Within GGA-PBEsol, wurtzite AlN with Sr on 4.17% of the cation sites and Ge on 4.17% of the cation sites (stress-free, one quasi-random Al44Sr2Ge2N48 cell) (remark: not checked against measurements) is found to have a cell length a of 3.147 angstrom and a lattice parameter c of 5.038 angstrom.
The reaction OH* + tBuCOOH → O2CtBu* + H2O (tBuCOOH = pivalic acid) on amorphous SiO2 with 4.1 OH per nm² (1.45 nm² cell, gas at 10 Pa) was studied in transition-state theory on ωB97M-V//r2SCAN+rVV10 (remark: r2SCAN+rVV10 missed its lab check on sticking probabilities; one patch of a glass that a learned potential made; the saddle covers only part of the step; the slab has a lower form), where its activation energy for reaction out of the adsorbed state from the Arrhenius equation at 250 °C equals 1.20 eV, its decadic logarithm of the rate coefficient in s⁻¹ for reaction out of the adsorbed state at 250 °C equals 0.9, its common logarithm of the rate coefficient for the reverse process (per second) at 250 °C equals 7.0 and its log10 of the reaction probability per surface collision at 250 °C equals -6.2.
the vapor-phase conversion of WF6 to W((CH3)3CNH)F5 by protonolysis with (CH3)3CNH2 (byproduct HF) was studied in transition-state theory with Eckart tunneling on PW6B95-D3(BJ)//ωB97X-D3(BJ) (remark: the same calculation in ωB97M-V missed its lab check on rates), where its log10 rate constant (cm3 molecule-1 s-1, 100 °C, high-P limit) equals -27.7, its log10 rate constant (cm3 molecule-1 s-1, 200 °C, high-P limit) equals -25.1, its log10 rate constant (cm3 molecule-1 s-1, 300 °C, high-P limit) equals -23.3 and its log10 rate constant (cm3 molecule-1 s-1, 400 °C, high-P limit) equals -22.1.
Within scalar-relativistic PBE0, an isolated Pd⁰–Hf⁰ atom pair (lowest electronic state found, relative to the separate atoms) (remark: not checked against measurements) is found to have an interaction potential at an internuclear distance of 0.35 Å of 10943.5 eV, an interaction potential at an internuclear distance of 0.4 Å of 7475.1 eV, an interaction potential at an internuclear distance of 0.45 Å of 5184.8 eV, an interaction potential at an internuclear distance of 0.5 Å of 3640.0 eV, an interaction potential at an internuclear distance of 0.6 Å of 1935.7 eV and an interaction potential at an internuclear distance of 0.7 Å of 1098.3 eV.
Within ωB97M-V/SMD//B3LYP-D4, the aqueous cleavage of the Si-N bond of Si(CH3)2(NH2)-NHSiH3 (a cluster model of SiCN) by water (3 further explicit waters, in pure water, direct path with no adduct) (remark: this method missed its lab check; a lower path may exist; ωB97M-V's Si-N barriers are far below those from measured etch rates) is found to have a gas-phase electronic term ΔE‡_gas of the Gibbs energy of activation at 25 °C of 119.6 kJ mol⁻¹, an implicit-solvent correction to the activation free energy at 25 °C of -54.1 kJ mol⁻¹, a contribution of the zero-point energy change to the free energy of activation at 25 °C of 5.2 kJ mol⁻¹, a thermal enthalpy correction to ΔG‡ (excluding ZPE) at 25 °C of -1.7 kJ mol⁻¹ and an activation entropy term −TΔS‡ at 25 °C of 48.2 kJ mol⁻¹.
Within B2GP-PLYP-D3(BJ)//ωB97X-D3(BJ), the gas-phase dissociative ionization e⁻ + SbO(OH)2 → Sb(OH)2 + O⁺ + 2 e⁻ (remark: not checked against measurements) is found to have a thermochemical reaction threshold ΔE(0 K) of 16.79 eV.
Within r2SCAN+rVV10, wurtzite Al0.83Sc0.17N with Lu on 2.08% of the cation sites (stress-free, one quasi-random Al39Sc8LuN48 cell) is found to have a cell volume normalised by the number of cation sites of 22.11 Å3, a lattice parameter ratio c/a of 1.573 and a mean internal coordinate u of 0.3868.
the gas-phase reaction ZrH4 + H2O → ZrH3(OH) + H2 was studied in PBE0-D3(BJ) (remark: not checked against measurements; the reactants first form a complex; the barrier from the reactants' complex may be much higher), where its ΔH^‡ at 298 K for one step, referenced to isolated reactants equals -63.7 kJ mol⁻¹ and its ΔS^‡ of the elementary step at 298 K and 1 bar, vs. separated reactants equals -120 J/(mol K).
a substrate-free HfO2 film with a thickness of 8 cation layers, cut parallel to the (011) plane of the polar Pca21 crystal (polar axis c, with 4 H2O taken up on each face per 37 Å² cell) was studied in r2SCAN+rVV10 (remark: not checked against measurements; some molecules are loosely bound and turn easily; sensitive to the arrangement of H), where its vacuum level offset ΔE_vac (positive polar face minus negative polar face) equals -1.32 eV.
AlH2Cl* on Al/Co-terminated CoAl(110) was studied in RPBE//rev-vdW-DF2 (remark: the same calculation in rev-vdW-DF2 missed its lab check), where its surface binding energy of the adsorbate, Eb (negative if bound) equals -2.95 eV and its formation energy w.r.t. Al(s) + HCl(g) + H2(g) equals -3.16 eV.
An In atom (bonded to 4 O at 2.06 to 2.13 Å) in InGaZnO4 (amorphous, quench rate = 3 K/ps) (defect-free, quenched sample 1) was studied in LAK on r2SCAN geometries (remark: such values missed their lab check, which had only other elements; a learned potential made the glass; the sign means little, as η is near 1), where its quadrupole coupling constant C_Q of ¹¹⁵In equals -188 MHz.
Within DD-RSH-CAM + a hydrogenic model with r2SCAN's band mass, a Mg interstitial defect (Mg_{i}) in Te-I (remark: an unsure finite-size correction; a lower state may be missing; spin-orbit coupling matters here, and is left out; this method missed its lab check) is found to have a transition level ε(2+/+) measured from the VBM of 0.44 eV, a transition level ε(2+/+) measured down from the CBM of 0.00 eV, a transition level ε(+/0) measured from the VBM of 0.44 eV and a transition level ε(+/0) measured down from the CBM of 0.00 eV.
The reaction C2H5* → H* + C2H4(g) (β-hydride elimination; the group's β H atom goes to a surface Ga atom that is two bonds from its site) at two bonded surface atoms (Ga-C2H5 and N-H) on otherwise clean (10-10)-oriented GaN surface (1.32 nm² cell) was studied in ωB97M-V//r2SCAN+rVV10 (remark: not checked against measurements), where its activation energy Ea equals 1.64 eV, its Eb,rev referenced to the adsorbed products equals 0.36 eV and its energetic span δE, max(Ej − Ei) with state j after state i, desorption included equals 2.25 eV.
the Al(CH3)3 adsorbate on Rh(211) was studied in r2SCAN+rVV10//rev-vdW-DF2 (remark: the same calculation in rev-vdW-DF2 missed its lab check; some starts fell apart, so it may be short-lived; the slab's lower magnetic state isn't used), where its surface binding energy of the adsorbate, Eb (negative if bound) equals -2.84 eV and its formation energy w.r.t. Al(s) + CH4(g) + H2(g) equals -0.66 eV.
AlHF2 adsorbate on Al3Ta(110), Al-terminated was studied in rev-vdW-DF2, where its ZPE change on adsorption equals 0.02 eV, its net QTAIM charge on the adsorbate equals -0.84 e, its ΔΦ_ads at an area of 1.4 nm² per adsorbate equals 0.33 eV and its ω_max of the adsorbate (harmonic) equals 1849 cm^-1.
an adlayer of atomic Si on Si-terminated MnP-type RhSi(011) (axes b < a < c) (1.58 nm² cell) was studied in rev-vdW-DF2, where its work function for an areal density of 10.1 adsorbates per nm² equals 4.69 eV, its adsorbate Bader charge, averaged over the adlayer, at 10.1 adsorbates/nm² equals 0.20 e, its work function for an areal density of 12.6 adsorbates per nm² equals 4.66 eV, its adsorbate Bader charge, averaged over the adlayer, at 12.6 adsorbates/nm² equals 0.14 e, its work function for an areal density of 15.2 adsorbates per nm² equals 4.76 eV and its adsorbate Bader charge, averaged over the adlayer, at 15.2 adsorbates/nm² equals 0.12 e.